Simulation summary

DFT-r2SCAN predicts that a Zn atom (neighbours O at 1.88, 1.95 and 1.97 Å; nearest metal Ga at 2.98 Å; 1.95 Å from the defect) at an O vacancy (charge +1; the missing O was bonded to 2 In and 1 Zn; nearest metals Zn at 1.9 Å, In at 2.2 Å, In at 2.5 Å, Zn at 2.8 Å and Zn at 3.1 Å) in amorphous InGaZnO4 generated with a cooling rate of 270 K/ps (remark: a learned potential made the glass; this form is never the stable one in HSE06) has an integrated s spin density within the atom's PAW sphere of 0.027 electrons, an atomic p spin population (PAW sphere) of 0.031 electrons and an atomic d spin population ρd within the PAW radius of 0.007 electrons.